1. wurtzite beryllium oxide, P on the Be site (P(Be)), charge state +1: r²SCAN displacement of P from the lattice site 0.15 Å